Calculated properties

| formula | symmetry | case | functional | remark | substitutional energy [eV] |
|---|---|---|---|---|---|
| VZn7 | Fm-3m | Hg substitutional on Zn (next to 12 Zn), 1 in 28 | DFT-r2SCAN | doubtful | 0.24 |